Formula & Symmetry & Case & Functional & Remark & Result \\
\hline
RbAu$_3$Se$_2$ & P$\bar{3}$m1 & carriers: electrons & a calculation of masses (PBEsol's bands fitted to HSE06's, with spin-orbit coupling) & - & least vertical distance from the electrons' band to the next, near its edge, in HSE06 1.36 eV \\
ZrCl2 & P63/mmc & carriers: electrons & a calculation of masses (PBEsol's bands fitted to HSE06's, without spin-orbit coupling) & - & least vertical distance from the electrons' band to the next, near its edge, in HSE06 0.37 eV; limited density-of-states mass of the electrons in HSE06 2.17 mₑ \\
Ba2LuSbO6 & Fm-3m & carriers: electrons & a calculation of masses (PBEsol's bands fitted to HSE06's, without spin-orbit coupling) & - & least vertical distance from the electrons' band to the next, near its edge, in HSE06 0.84 eV \\
Ca$_3$AsN & Pnma & carriers: both & HSE06 & - & least vertical distance from the electrons' band to the next, near its edge, in HSE06 0.01 eV; least vertical distance from the electrons' band to the next, near its edge, in HSE06, up to 5 eV 0.01 eV; hole mass in HSE06, in the lightest direction 0.37 mₑ; hole mass in HSE06, in the heaviest direction 0.58 mₑ; density-of-states mass of the holes in HSE06 0.46 mₑ; assured density-of-states mass of the holes in HSE06 0.46 mₑ \\
MgAl$_3$Te$_4$I & P3m1 & carriers: electrons & a calculation of masses (PBEsol's bands fitted to HSE06's, with spin-orbit coupling) & - & least vertical distance from the electrons' band to the next, near its edge, in HSE06 0.05 eV; least vertical distance from the electrons' band to the next, near its edge, in HSE06, up to 5 eV 0.05 eV \\
CsGeIBr$_2$ & Amm2 & carriers: electrons & a calculation of masses (PBEsol's bands fitted to HSE06's, with spin-orbit coupling) & - & least vertical distance from the electrons' band to the next, near its edge, in HSE06 0.28 eV \\
MgZn3O4 & Pm-3m & - & HSE06 & or more & least vertical distance from the electrons' band to the next, near its edge, in HSE06 3.00 eV \\
ZrTiS6 & Pm & carriers: electrons & a calculation of masses (PBEsol's bands fitted to HSE06's, without spin-orbit coupling) & - & least vertical distance from the electrons' band to the next, near its edge, in HSE06 0.43 eV; least vertical distance from the electrons' band to the next, near its edge, in HSE06, up to 5 eV 0.43 eV \\